Simulation summary

Task: estimate the r2SCAN+rVV10 result for the reaction O-HfCl3* + H → O-HfCl2* + HCl (ligand's removal by a hydrogen atom; following O-H* + HfCl4 → O-HfCl3* + HCl; the grafted Hf is bonded to one O and one OH of the surface) on hydroxylated α-cristobalite SiO₂(101) with 4.9 single silanols per nm² (1.63 nm² surface cell) (remark: not checked against measurements).
Answer: adsorption energy before reaction (negative if bound) -0.01 eV, reaction energy (from the separated reactants to the separated products) 0.84 eV, reaction energy (from the separated reactants to the separated products, at the best site found) 0.78 eV, reaction energy (from the separated reactants to the adsorbed products, before desorption) 0.29 eV and desorption energy of the gaseous product 0.55 eV

Task: estimate the rev-vdW-DF2//r2SCAN+rVV10 result for the reaction Si-H* + Si(OEt)4 → Si-Si(OEt)3* + EtOH (ligand exchange on a hydrogen-ended surface) on dimerized Si(100)-(2×1), θ(H) = 1 ML, one H on every dimer atom (1.18 nm² surface cell) (remark: not checked against measurements).
Answer: adsorption energy before reaction (negative if bound) -0.56 eV, reaction energy (from the separated reactants to the separated products) 0.58 eV, reaction energy (from the separated reactants to the separated products, at the best site found) 0.51 eV, reaction energy (from the separated reactants to the adsorbed products, before desorption) 0.27 eV and desorption energy of the gaseous product 0.32 eV